Computed values

When the reaction NiCp(NO)* → Ni(Cp)* + NO* on Ni-terminated δ-Ni2Si(100) (axes b < a < c) precovered with 3.8 Cl per nm² (1.05 nm² cell) is calculated with rev-vdW-DF2 (remark: the layer rearranges into a higher form than its reference, and a lower one may exist), the transition-state Ni–N bond length for the bond being broken is 3.16 Å, the imaginary frequency of the transition state (magnitude, rigid slab) is 57 cm-1, the Bader charge on the adsorbate in the transition state (net) is -0.52 e and the ZPE correction to the forward barrier is -0.05 eV.
We ran rev-vdW-DF2 on Ni–ligand bond scission in Ni(CH3CH(CH3)NC(CH3)NC(CH3)CH3)* forming Ni* and CH3CH(CH3)NC(CH3)NC(CH3)CH3* on NiAl(100) with Al termination (remark: an earlier saddle may be higher) and found that its transition-state Ni–N bond length for the bond being broken is 3.52 Å, its imaginary frequency of the transition state (magnitude, rigid slab) is 82 cm-1, its Bader charge on the adsorbate in the transition state (net) is -2.78 e and its ZPE correction to the forward barrier is -0.01 eV.
When the reaction Ni(CH3N(CH3)CH2CHN(CH3)CH3)* → Ni* + CH3N(CH3)CH2CHN(CH3)CH3* on Ni/Si-terminated NiSi(010) (axes b < a < c) is calculated with rev-vdW-DF2, the transition-state Ni–N bond length for the bond being broken is 3.40 Å, the imaginary frequency of the transition state (magnitude, rigid slab) is 253 cm-1, the Bader charge on the adsorbate in the transition state (net) is -1.03 e and the ZPE correction to the forward barrier is -0.08 eV.